compound	case	theory	remark	result
θ-TaN(0001), with a full layer of NH in the places of the next N	reaction N-Ta(NMe2)4* + N → N-Ta(NMe2)3(NMeCH2)* + NH (hydrogen abstraction by a radical; following N-H* + Ta(NMe2)5 → N-Ta(NMe2)4* + HNMe2; the grafted Ta is bonded to one N of the surface), 0.89 nm² cell	transition-state theory on rev-vdW-DF2//r2SCAN+rVV10	not checked against measurements; its electronic state is in doubt	log10 of the gas-surface reaction rate in s⁻¹ per free site at a reactant gas pressure of 1 Torr and 100 °C 4.3; log10 of the gas-surface reaction rate in s⁻¹ per free site at a reactant gas pressure of 1 Torr and 200 °C 4.4; log10 of the gas-surface reaction rate in s⁻¹ per free site at a reactant gas pressure of 1 Torr and 300 °C 4.5; log10 of the gas-surface reaction rate in s⁻¹ per free site at a reactant gas pressure of 1 Torr and 400 °C 4.6; log10(k/s⁻¹) from the adsorbed state at 100 °C 6.6; log10(k/s⁻¹) from the adsorbed state at 200 °C 7.9
SiCl2N(CH3)2 adsorbed on Si/Ti-terminated Ti5Si3(0001)	-	r2SCAN+rVV10//rev-vdW-DF2	the same calculation in rev-vdW-DF2 missed its lab check; run without spin, with rev-vdW-DF2's change with spin added; the program warned about an electronic state	formation energy, gas references CH4, NH3, SiH4, HCl and H2 -3.32 eV